Simulation summary

cubic antiperovskite Sr3SiO / PBEsol / G_Hill 41.32 GPa / Hill Young's modulus EH 98.20 GPa / second-order elastic constant C11 111.4 GPa / second-order elastic constant C12 23.04 GPa / second-order elastic constant C44 39.51 GPa / max. Γ phonon freq. (computed cell) 362.9 cm-1
K4OCl2 (space group I4/mmm) / PBEsol / G_Hill 10.07 GPa / Hill Young's modulus EH 25.66 GPa / second-order elastic constant C11 42.22 GPa / second-order elastic constant C12 3.93 GPa / second-order elastic constant C13 9.30 GPa
O4 Pt1 Sr1 Zn1 (space group P2/m) / MACE-MPA-0 (machine-learned potential) / G_Hill 38.37 GPa / Hill Young's modulus EH 102.1 GPa / max. Γ phonon freq. (computed cell) 499.9 cm-1 / ΔH_mix relative to Zn2PtO4 (Cmmm) and Sr2PtO4 (Cmmm) -27.36 meV per atom / Voigt-Reuss-Hill Poisson ratio ν_VRH 0.331 / polycrystalline longitudinal sound velocity 4.689 km s⁻¹
ordered Ba0.5Sr0.5CuP (space group P-3m1) / HSE06 / G_Hill 46.10 GPa / Hill Young's modulus EH 111.5 GPa / second-order elastic constant C11 141.6 GPa / second-order elastic constant C12 31.40 GPa / second-order elastic constant C13 32.41 GPa / second-order elastic constant C33 105.2 GPa
copper germanium telluride (space group P31m) / PET-OMat-S (machine-learned potential) / G_Hill 11.00 GPa / Hill Young's modulus EH 30.65 GPa / second-order elastic constant C11 62.27 GPa / second-order elastic constant C12 47.92 GPa / second-order elastic constant C13 31.33 GPa / second-order elastic constant C33 81.56 GPa
ordered Ga0.5Al0.5P0.5Sb0.5 (space group I212121) / MACE-MPA-0 (machine-learned potential) / G_Hill 33.05 GPa / Hill Young's modulus EH 84.97 GPa / Voigt-Reuss-Hill Poisson ratio ν_VRH 0.285 / empirically predicted hardness HV 4.991 GPa / polycrystalline longitudinal sound velocity 5.143 km s⁻¹ / transverse wave speed cT in a polycrystalline solid 2.818 km s⁻¹
Cd6 S1 Te5 (space group P-3m1) / PBEsol / G_Hill 23.32 GPa / Hill Young's modulus EH 61.91 GPa / second-order elastic constant C11 87.15 GPa / second-order elastic constant C12 44.96 GPa / second-order elastic constant C13 46.81 GPa / second-order elastic constant C33 86.07 GPa
MgInZr8Ag2 (space group I4/mmm) / MACE-MPA-0 (machine-learned potential) / G_Hill 32.46 GPa / Hill Young's modulus EH 85.91 GPa / second-order elastic constant C11 108.2 GPa / second-order elastic constant C12 70.18 GPa / second-order elastic constant C13 69.73 GPa / second-order elastic constant C33 95.69 GPa
In2TeSe (space group R3m) / rev-vdW-DF2 / G_Hill 12.65 GPa / Hill Young's modulus EH 32.16 GPa / second-order elastic constant C11 54.69 GPa / second-order elastic constant C12 17.24 GPa / second-order elastic constant C13 12.30 GPa / second-order elastic constant C33 29.08 GPa
Cu1 Ni1 Ru1 (space group P4mm) / SevenNet-0 (machine-learned potential) / G_Hill 41.29 GPa / Hill Young's modulus EH 115.9 GPa / second-order elastic constant C11 263.4 GPa / second-order elastic constant C12 193.1 GPa / second-order elastic constant C13 163.7 GPa / second-order elastic constant C33 245.2 GPa
ordered TiSiTe0.5Se0.5 (space group P4mm) / PET-MAD-S 1.6 (machine-learned potential) (remark: doubtful: it relaxed to a cell whose proportions differ from the given one's by over 8%) / G_Hill 40.76 GPa / Hill Young's modulus EH 95.79 GPa / second-order elastic constant C11 197.6 GPa / second-order elastic constant C12 65.00 GPa / second-order elastic constant C13 21.94 GPa / second-order elastic constant C33 27.36 GPa
Al1 Co4 Ti3 (space group Im-3m) / PET-OMat-S (machine-learned potential) / G_Hill 83.28 GPa / Hill Young's modulus EH 213.3 GPa / max. Γ phonon freq. (computed cell) 319.3 cm-1 / ΔH_mix relative to TiCo (Pm-3m) and AlCo (Pm-3m) -32.38 meV per atom / Voigt-Reuss-Hill Poisson ratio ν_VRH 0.281 / polycrystalline longitudinal sound velocity 6.458 km s⁻¹
P1 Pd5 Si1 (space group P4/mmm) / PET-OMat-S (machine-learned potential) / G_Hill 53.71 GPa / Hill Young's modulus EH 145.7 GPa / second-order elastic constant C11 218.4 GPa / second-order elastic constant C12 163.2 GPa / second-order elastic constant C13 129.2 GPa / second-order elastic constant C33 245.4 GPa
Mg2MnHf3Ir6 (space group Immm) / PET-OMat-S (machine-learned potential) / G_Hill 61.24 GPa / Hill Young's modulus EH 165.6 GPa / Voigt-Reuss-Hill Poisson ratio ν_VRH 0.352 / polycrystalline longitudinal sound velocity 4.184 km s⁻¹ / transverse wave speed cT in a polycrystalline solid 2.000 km s⁻¹ / Debye temperature from elastic constants 264.7 K
Er2 O2 Sb1 (space group I4/mmm) / SevenNet-l3i5 (machine-learned potential) / G_Hill 25.72 GPa / Hill Young's modulus EH 69.13 GPa / second-order elastic constant C11 131.1 GPa / second-order elastic constant C12 83.84 GPa / second-order elastic constant C13 38.06 GPa / second-order elastic constant C33 102.2 GPa
Ta1 Ti5 (space group P-62m) / HSE06 (remark: doubtful: the cell is unstable against strain in DFT) / G_Hill 40.47 GPa / Hill Young's modulus EH 110.6 GPa / second-order elastic constant C11 186.9 GPa / second-order elastic constant C12 142.9 GPa / second-order elastic constant C13 79.03 GPa / second-order elastic constant C33 266.2 GPa
LiAgMoO4 (space group I-4) / PBEsol / G_Hill 10.08 GPa / Hill Young's modulus EH 27.82 GPa / second-order elastic constant C11 46.07 GPa / second-order elastic constant C12 27.99 GPa / second-order elastic constant C13 39.22 GPa
Cr2 Cu1 Ga2 Ni2 Ru1 (space group C222) / PET-OMat-S (machine-learned potential) (remark: not the ground state) / G_Hill 61.91 GPa / Hill Young's modulus EH 162.8 GPa / Voigt-Reuss-Hill Poisson ratio ν_VRH 0.315 / polycrystalline longitudinal sound velocity 5.159 km s⁻¹ / transverse wave speed cT in a polycrystalline solid 2.683 km s⁻¹ / Debye temperature from elastic constants 383.3 K
Hf1 Mo3 V4 (space group P4/mmm) / PET-OMat-S (machine-learned potential) / G_Hill 29.56 GPa / Hill Young's modulus EH 84.07 GPa / second-order elastic constant C11 222.0 GPa / second-order elastic constant C12 193.9 GPa / second-order elastic constant C13 136.3 GPa / second-order elastic constant C33 243.6 GPa
ordered CuHgGaTe0.5S2.5 (space group P1) / PBEsol / G_Hill 25.37 GPa / Hill Young's modulus EH 67.81 GPa / Voigt-Reuss-Hill Poisson ratio ν_VRH 0.336 / polycrystalline longitudinal sound velocity 4.115 km s⁻¹ / transverse wave speed cT in a polycrystalline solid 2.043 km s⁻¹ / Debye temperature from elastic constants 244.5 K
Ag1 Sn1 Y2 (space group P4/mmm) / PET-OMAD-S (machine-learned potential) / G_Hill 25.55 GPa / Hill Young's modulus EH 67.60 GPa / second-order elastic constant C11 92.49 GPa / second-order elastic constant C12 34.93 GPa / second-order elastic constant C13 58.80 GPa / second-order elastic constant C33 89.84 GPa
Se6 Sn1 W2 (space group C2/m) / r2SCAN+rVV10 / G_Hill 24.40 GPa / Hill Young's modulus EH 60.56 GPa / Voigt-Reuss-Hill Poisson ratio ν_VRH 0.241
Cs2NaRhCl6 (space group Fm-3m) / PET-OMat-S (machine-learned potential) / G_Hill 10.19 GPa / Hill Young's modulus EH 26.30 GPa / second-order elastic constant C11 34.27 GPa / second-order elastic constant C12 14.32 GPa / second-order elastic constant C44 10.33 GPa / Voigt-Reuss-Hill Poisson ratio ν_VRH 0.291
Ge1 O6 Zr2 (space group Cm) / PBEsol / G_Hill 47.59 GPa / Hill Young's modulus EH 128.7 GPa / Voigt-Reuss-Hill Poisson ratio ν_VRH 0.352 / polycrystalline longitudinal sound velocity 6.330 km s⁻¹ / transverse wave speed cT in a polycrystalline solid 3.025 km s⁻¹